DFT results

1. delafossite GaAgO$_2$ [R-3m, rhombohedral], (0001) in-plane biaxial strain of +2.25%: WC effective mass of electrons 0.31 mₑ
2. tetragonal HgCu$_2$SiS$_4$ [I-42m, tetragonal], under 2 GPa: OFR2 effective mass of electrons 0.15 mₑ
3. trigonal Sn$_2$CaTe$_3$ [P-3m1, trigonal]: BEEF-vdW effective mass of electrons 0.18 mₑ
4. rhombohedral La$_2$MgSiO$_6$ [R-3, rhombohedral]: DFT-PBEsol effective mass of electrons 0.95 mₑ